First-principles data

At the r²SCAN level, tetragonal B₄Ir₄Mg in #86 shows a formation enthalpy of -0.33 eV atom⁻¹. At the r2SCAN+rVV10 level, the point defect V_Ag (q = 0) in tetragonal AgAlCdTe₃ in #81 (Ag-rich limit) shows an E_f of 0.59 eV. According to DD-r2SCANH with spin-orbit coupling, c-sodium tetraselenophosphate has a theoretical energy band gap of 2.61 eV. According to r2SCAN+rVV10, monoclinic Al₂Cu₂SeTe₃ in #5 has a volume per atom of 25.5 Å³ per atom. According to r²SCAN, monoclinic potassium pyrotellurite in #14 has a volume per atom of 18.0 Å³ per atom. At the r2SCAN+rVV10 level, tetragonal Al₂GeTe in #122 shows a ρ_calc of 3.98 g cm⁻³, an energy relative to the most stable decomposition products of 0 meV atom⁻¹ and an E_coh of 3.76 eV atom⁻¹. According to r²SCAN, cubic CaCo₄Cu₃O₁₂ in #204 has a bulk modulus B0 of 231 GPa. According to r²SCAN, the (001) surface of Mo12GeSi3 in Pmmm has a ΔE_ads of undissociated NH₃ at the r²SCAN level of -1.01 eV.